DFT results

Pd_3 cluster on the bare buckled-dimer Si(100) surface in its p(2×2) cell, most stable cluster geometry obtained, surface reaction not included by r2SCAN+rVV10 (remark: this method missed its lab check; rests on an intact structure that is metastable against reacting with the surface; this method wrongly makes the bulk metal magnetic; the flat form isn't level) -> energy per atom relative to the bulk metal 0.00 eV
5-atom Co cluster on β-Si3N4(10-10) with 4.5 NH2 and 4.5 NH per nm², most stable cluster geometry obtained, surface reaction not included by GGA-PBEsol (remark: the same calculation in r2SCAN+rVV10 missed its lab check; rests on an intact structure that is metastable against reacting with the surface) -> energy per atom relative to the bulk metal 2.25 eV, binding energy per atom against free atoms (positive if bound) 3.57 eV, energy to split into adsorbed clusters of 3 and 2 atoms 3.07 eV
Al5 adsorbed on single-layer 1T-SnS2, most stable cluster geometry obtained, surface reaction not included by GGA-PBEsol (remark: the same calculation in r2SCAN+rVV10 missed its lab check; a larger cell may hold a lower, longer shape; rests on an intact structure that is metastable against reacting with the surface) -> energy per atom relative to the bulk metal 0.76 eV, binding energy per atom against free atoms (positive if bound) 3.05 eV, energy to split into adsorbed clusters of 3 and 2 atoms 0.40 eV
a 5-atom Ta cluster on bare rutile TiO2(110), lowest form found, unreacted with the surface by GGA-PBEsol (remark: the same calculation in r2SCAN+rVV10 missed its lab check; rests on an intact structure that is metastable against reacting with the surface; depends on the slab's thickness) -> energy per atom relative to the bulk metal 1.48 eV, binding energy per atom against free atoms (positive if bound) 7.45 eV, energy to split into adsorbed clusters of 3 and 2 atoms 2.31 eV
cluster of 5 Nb atoms on freestanding single-layer MoS2 with one S vacancy per 16 top-layer S sites, most stable cluster geometry obtained, surface reaction not included by GGA-PBEsol (remark: the same calculation in r2SCAN+rVV10 missed its lab check; rests on an intact structure that is metastable against reacting with the surface) -> energy per atom relative to the bulk metal 1.89 eV
2-atom Pd nucleus on a Pt(111) substrate, most stable cluster geometry obtained, surface reaction not included by RPBE (remark: the same calculation in r2SCAN+rVV10 missed its lab check; this method wrongly makes the bulk metal magnetic) -> energy per atom relative to the bulk metal 0.38 eV
4-atom Re cluster on bare C54-TiSi2(001), most stable cluster geometry obtained, surface reaction not included by GGA-PBEsol (remark: the same calculation in r2SCAN+rVV10 missed its lab check; rests on an intact structure that is metastable against reacting with the surface; the thin slab distorts; the surface is metastable, as it has a lower form) -> energy per atom relative to the bulk metal 1.39 eV, binding energy per atom against free atoms (positive if bound) 7.40 eV, energy to split into adsorbed clusters of 2 and 2 atoms 2.24 eV
a 6-atom Ta cluster on α-cristobalite SiO2(101) with 2.4 OSiMe3 and 2.4 OH per nm², lowest form found, unreacted with the surface by rev-vdW-DF2 (remark: the same calculation in r2SCAN+rVV10 missed its lab check; may include a change of the surface itself; an atom lies within the surface; rests on an intact structure that is metastable against reacting with the surface) -> energy per atom relative to the bulk metal 3.00 eV, binding energy per atom against free atoms (positive if bound) 5.25 eV, energy to split into adsorbed clusters of 4 and 2 atoms 6.44 eV, energy to split into adsorbed clusters of 3 and 3 atoms 7.05 eV
6-atom Nb cluster on the bare GaN(10-10) surface, most stable cluster geometry obtained, surface reaction not included by r2SCAN+rVV10 (remark: this method missed its lab check; a larger cell may hold a lower, longer shape; rests on an intact structure that is metastable against reacting with the surface; the program warned about an electronic state; the flat form isn't level) -> energy per atom relative to the bulk metal 1.41 eV, binding energy per atom against free atoms (positive if bound) 5.35 eV, energy to split into adsorbed clusters of 4 and 2 atoms 1.55 eV, energy to split into adsorbed clusters of 3 and 3 atoms 1.49 eV